DFT results

Q: What does vdW-DF-cx give for Ta incorporated on the Ti sublattice in In3Rh2Ti3 (P-62m, No. 189) (1 of 9 replaced)?
A: The density of states within about 0.4 eV of the Fermi energy is 0.678 states/eV per atom.

Task: estimate the r2SCAN result for InAu4Cu4 (Cm, No. 8) (remark: doubtful: it includes the strain energy of another functional's geometry).
Answer: E_form -0.05 eV/atom

Task: estimate the mBEEF result for V substituting for Mo in MoCu (P4/mmm) (1 in 16) (remark: doubtful: it includes the strain energy of another functional's geometry).
Answer: substitution energy -0.35 eV

Task: estimate the PBEsol result for a (11-20)-oriented Y3PSe2 surface (P-3m1, No. 164) (8.0 Å thick film).
Answer: surface energy σ 1.24 J/m²

Q: What does HISS+SOC give for ordered Cs0.75Rb0.25F2 (Immm, No. 71)?
A: The density of states within about 0.4 eV of the Fermi energy is 0.453 states/eV per atom and the mixing enthalpy with respect to I4/mmm CsF2 and I4/mmm RbF2 is 3.551 meV/atom.

Task: estimate the r²SCAN+rVV10 result for a neutral vacant Co site (next to 6 Co and 6 Ru) in Co5Ru3 (Cmm2, No. 35) (32-atom supercell, Ru-rich conditions) (remark: doubtful: it includes the strain energy of another functional's geometry).
Answer: E_form 2.25 eV

Task: estimate the PBEsol result for Mo incorporated on the Cr sublattice (8-fold site) in Cr5Ge3C (P63/mcm, No. 193) (1 of 20 replaced).
Answer: substitution energy 0.35 eV

Q: What does HSE06 give for ZnRh2B (P21/m, No. 11)?
A: The density of states within about 0.4 eV of the Fermi energy is 0.250 states/eV per atom.

Q: What does r²SCAN+rVV10 give for As substituting for Fe in rhombohedral BiFeO3 (R3c) (1 in 8)?
A: The M_tot per cell is 5 μ_B and the maximum atom-resolved spin moment is 3.901 μ_B.

Q: What does PBEsol give for a neutral vacant La site (site 4 of 4) in Sn2La9Mg (P4/mmm, No. 123) (calculated in a cell of 24 atoms)?
A: The density of states within about 0.4 eV of the Fermi energy is 1.261 states/eV per atom.

Task: estimate the LDA result for ordered Ta0.75Nb0.25W (Pmmm, No. 47).
Answer: E_form -0.09 eV/atom

Task: estimate the r2SCAN result for CrTiHf3N4 (Cm, No. 8).
Answer: average distance between Ti and its 5 nearest neighbours 2.180 Å and average distance between Hf and its 5 nearest neighbours 2.207 Å